DFT results

According to SevenNet-l3i5+D3(BJ) (machine-learned potential), Te₂O₂SeS (Pm, monoclinic) (-2% biaxial strain parallel to (001)) (remark: doubtful: it relaxed to a cell whose proportions differ from the given one's by over 8%) has an elastic strain energy of 3.012 meV atom⁻¹ and a mean in-plane stress σ_∥ (positive = tensile) of -1.435 GPa.
At the PBEsol+DMFT level, Ga₂PbNi₂ (P6₃/mmc, hexagonal) shows a computed electronic band gap of 0.0 eV.
At the r2SCAN level, CdSn₃S₂Se₂ (R3̄m, rhombohedral) shows a V/N of 25 Å³ per atom.
According to SevenNet-0+D3(BJ) (machine-learned potential), SnHf₄S₅Se₅ (P3m1, trigonal) has a bulk elastic modulus of 39 GPa.
At the HSE06 level, GaNi₂Ti (P4/mmm, tetragonal) (+1.6% equibiaxial strain in (001), other strain components zero) shows a computed electronic band gap of 0.0 eV.
At the r2SCAN level, chalcopyrite SnZnP₂ (+1% biaxial strain parallel to (110)) shows a V/N of 23 Å³ per atom.
According to r2SCAN, FeMoV₂ (Fm3̄m, cubic) has a polycrystalline Poisson's ratio ν (Hill average) of 0.289, a longitudinal sound speed in the polycrystalline material of 7.001 km/s, a transverse sound velocity v_t of the polycrystalline aggregate of 3.816 km/s and a Debye temperature from elastic constants of 541.0 K.
According to mBEEF, Co₂RhInC (P4/mmm, tetragonal) has a computed electronic band gap of 0.0 eV.
At the HSE06 level, CsSbN₂ (Fd3̄m, cubic) (under an applied pressure of 4 GPa) shows a V/N of 21 Å³ per atom.
According to PET-OMAD-S (machine-learned potential), Ga₂AuBa (Cmcm, orthorhombic) has a V/N of 24 Å³ per atom.
At the SevenNet-0 (machine-learned potential) level, RhV₃Ti₂ (R3̄m, rhombohedral) shows a lowest ω_opt(Γ) (< 0 if imaginary) of 52.97 cm-1.
According to PBEsol, Sn₄CuAg₄Au (Pm, monoclinic) (+2% biaxial strain parallel to (001)) has a computed electronic band gap of 0.0 eV.